Simulation summary

- Ti4MoGeSi2 [Imm2], (001) biaxial strain, ε = +2.4%: AM05 density of states within about 0.2 eV of the Fermi level 0.654 states/eV per atom
- Pt2Cu3Ga2 [R3m], uniaxial ε_[0001] = +3%, ε⊥ = 0: DFT (PBEsol) density of states within about 0.2 eV of the Fermi level 0.419 states/eV per atom, energy relative to the unstrained cell 9.782 meV/atom, uniaxial stress, positive in tension 7.490 GPa
- Sr2Ni2As2N [C2/m]: HISS density of states within about 0.2 eV of the Fermi level 0.391 states/eV per atom
- HfPdNi2Si4 [Pm]: DFT-LDA density of states within about 0.2 eV of the Fermi level 0.433 states/eV per atom
- Mg3LaSc2 [P4/mmm]: HSE12+SOC density of states within about 0.2 eV of the Fermi level 0.641 states/eV per atom
- CuBiS [P1]: optB88-vdW density of states within about 0.2 eV of the Fermi level 0.174 states/eV per atom
- ZnN [F-43m], on the lattice of CoN: optB88-vdW density of states within about 0.2 eV of the Fermi level 0.625 states/eV per atom, mean Fermi velocity 5.327 10⁵ m/s
- YScNb3C4 [Cm], (001) biaxial strain, ε = +2.4%: HISS density of states within about 0.2 eV of the Fermi level 0.258 states/eV per atom
- YIrAl [P-62m]: HISS density of states within about 0.2 eV of the Fermi level 0.459 states/eV per atom
- Hf2NbSe2Te4 [P3m1]: DFT-LDA density of states within about 0.2 eV of the Fermi level 0.404 states/eV per atom
- K2BiRuO6 [Fm-3m], cell parameters taken from K2NbRuO6: r2SCAN-L (remark: doubtful: the cell isn't fully relaxed) density of states within about 0.2 eV of the Fermi level 0.279 states/eV per atom, spin polarisation near the Fermi level 80.74 %, largest spin moment on one atom 1.721 μB
- BeAl2P2 [P6_3/mmc]: r2SCAN meta-GGA density of states within about 0.2 eV of the Fermi level 0.072 states/eV per atom
- CoPtCu2Al4 [P4mm]: DFT (PBEsol) density of states within about 0.2 eV of the Fermi level 0.291 states/eV per atom, spin polarisation near the Fermi level 8.46 %, largest spin moment on one atom 0.463 μB, magnetocrystalline anisotropy (positive for an easy axis) -0.002 meV/atom, magnetocrystalline anisotropy per volume (positive for an easy axis) -0.021 MJ/m³, orbital moment of the most magnetic element 0.017 μB
- Fe6InSi [R-3m]: WC density of states within about 0.2 eV of the Fermi level 0.819 states/eV per atom, spin polarisation near the Fermi level -30.04 %, largest spin moment on one atom 2.405 μB
- TaSn2S2Se4 [Cm]: DFT-LDA density of states within about 0.2 eV of the Fermi level 0.211 states/eV per atom
- Ag2Rh5 [I4/mmm]: DFT (PBEsol) density of states within about 0.2 eV of the Fermi level 1.148 states/eV per atom, shear modulus (Hill average) 101.4 GPa, Young's modulus (Hill average) 263.2 GPa, elastic constant C11 414.2 GPa, elastic constant C12 106.0 GPa, elastic constant C13 157.2 GPa
- TiMo4Al [C2/m], -0.75% uniaxial strain along [001]: r2SCAN meta-GGA density of states within about 0.2 eV of the Fermi level 0.760 states/eV per atom, energy relative to the unstrained cell 0.785 meV/atom, uniaxial stress, positive in tension -1.992 GPa
- Bi2VAlO6 [P4/mmm]: DFT (PBEsol) density of states within about 0.2 eV of the Fermi level 0.327 states/eV per atom, spin polarisation near the Fermi level 62.09 %, largest spin moment on one atom 1.419 μB
- Nb3CrAl2B2 [P3m1], cell parameters taken from Nb3CrAl2C2: PBEsol+SOC density of states within about 0.2 eV of the Fermi level 0.444 states/eV per atom
- rhombohedral Bi [R-3m]: WC density of states within about 0.2 eV of the Fermi level 0.123 states/eV per atom
- VMnFe4 [F-43m]: PBEsol+SOC (remark: doubtful) density of states within about 0.2 eV of the Fermi level 0.877 states/eV per atom, largest spin moment on one atom 3.482 μB, largest orbital moment on one atom, in size 0.042 μB
- In2CO [R-3m], (0001) biaxial strain, ε = +0.8%: r2SCAN meta-GGA density of states within about 0.2 eV of the Fermi level 0.096 states/eV per atom, energy relative to the unstrained cell 1.453 meV/atom, mean in-plane stress, positive in tension 2.127 GPa
- ZrAl3-type Pd3In, uniaxial ε_[001] = +1.5%, ε⊥ = 0: r2SCAN meta-GGA (remark: doubtful: the average over energy may be far from the value at the Fermi level itself, and can even change the other way) density of states within about 0.2 eV of the Fermi level 0.361 states/eV per atom
- Ti2Ni3Cu3 [R32]: DFT-LDA density of states within about 0.2 eV of the Fermi level 0.500 states/eV per atom